Computed values

According to LAK on r2SCAN geometries, an O atom (bonded to 1 Ga and 2 Zn at 1.79 to 2.05 Å) in amorphous InGaZnO$_{4}$ (pristine, quenched model 3) (remark: such values missed their lab check; a learned potential made the glass; the sign means little, as η is near 1) has a quadrupole coupling C_Q of ¹⁷O of 4.16 MHz.